Calculated properties

DFT-LDA gives a bilayer of α-In2Se3-type Ga2S3 (fourfold side down) sliding from AbBcA BcCaB to AbBcA CaAbC stacking (site letters run upward through the stack, cations lowercase and anions uppercase) (remark: not checked against measurements; a change to the β form may be easier than sliding) a sliding barrier (out of AbBcA BcCaB stacking) of 16.66 meV per unit cell, a sliding barrier per area (out of AbBcA BcCaB stacking) of 1.523 meV/Å² and a sliding barrier (out of AbBcA CaAbC stacking) of 12.76 meV per unit cell.